First-principles data

r²SCAN run on an O vacancy near the interface of monoclinic HfO2(001) on amorphous SiO2, 5.9 Å into the monoclinic HfO2 from interface 1, at a site bonded to 3 Hf (remark: one site in one model; shallow levels aren't counted) finished: stable charge with the Fermi level at the VBM of monoclinic HfO2 = 2 e, stable charge with the Fermi level at the CBM of monoclinic HfO2 = -1 e